Calculated properties

Compound  Space group  System  Functional  Remark  Phonon thermal conductivity degradation (T = 300 K) [%]  Additional thermal resistivity at 300 K [m K/kW]
α-Al2O3  #167  Cu_i defect, q = +1, defect density 1×10²⁰ cm⁻³, without phonon-carrier scattering, orientational average  PBEsol (partly with r2SCAN force constants) + T-matrix and Boltzmann transport  the same calculation in r2SCAN missed its lab check on dopants that give free carriers; the defect's scattering is probably a little low; rough, as an atom is too loosely held to be harmonic  21  7.2
zinc-blende AsGa  #216  Ge_As defect, -1 charge state, 1 × 10²⁰ defects per cm³, excluding phonon scattering by free carriers  PBEsol (partly with r2SCAN force constants) + T-matrix and Boltzmann transport  the same calculation in r2SCAN missed its lab check on dopants that give free carriers; the defect's scattering is probably a little low; the change in the bonds probably reaches beyond the atoms calculated  7.3  2.2